DFT results

LAK run on zinc thioindate (ZnIn2S4) in Aem2 (remark: doubtful) finished: hole mass (harmonic mean over directions) = 0.721 m_e
DFT (PBE) run on ordered SnHf0.5Zr0.5O3 in P4mm finished: hole mass (harmonic mean over directions) = 0.527 m_e
DFT (PBE) run on ZrPCl in P3m1 finished: hole mass (harmonic mean over directions) = 1.224 m_e
DFT (PBE) run on rock-salt BaSe in Fm-3m, at 1 GPa finished: hole mass (harmonic mean over directions) = 0.472 m_e